First-principles data

r2SCAN run on HfTa8 in I4/mmm finished: volume = 18.5 Å³/atom
HSE06 run on YBiAl2O6 in R3 finished: theoretical least direct gap = 4.35 eV, theoretical band gap with spin-orbit coupling = 3.81 eV, density = 7.08 g/cm³, energy above competing phases = 81 meV/atom
r2SCAN+rVV10 run on RbK2Ba3P3 in Amm2 finished: magnetic moment = 0.00 μB/atom
r2SCAN run on YAg3(CN)6 in R-3m (remark: without LO-TO splitting) finished: highest zone-center phonon = 2223 cm-1